Calculated properties

| Crystal | Case | Theory | ⁶⁹Ga nuclear quadrupole coupling eQV_zz/h [MHz] | ∫(ρ↑ − ρ↓) dV over the atom's Voronoi cell [electrons] |
|---|---|---|---|---|
| GaN (gallium nitride) | Li_Ga-Sc_Ga, charge 0, spin 1, about Cs symmetry, nucleus: Ga with 4 N at 1.93 to 1.95 Å, 1.95 Å from the atom with the most spin, mean of 2 alike | PBEsol on HSE06 geometries | 10.2 | 0.000 |